{"compound": "In8P3AsSb4", "space_group": "Pm", "system": "As_Sb^0 (site 1 of 4), 32-atom supercell, elemental reference states", "method": "HSE06", "remark": "doubtful: it includes the strain energy of another functional's geometry", "E_f [eV]": -0.32}